{"formula": "LaScZn2", "sg": "P4/mmm, No. 123", "xc": "r2SCAN", "interband ε2 (3 eV)": 9.0, "interband ε2 (5 eV)": 7.2}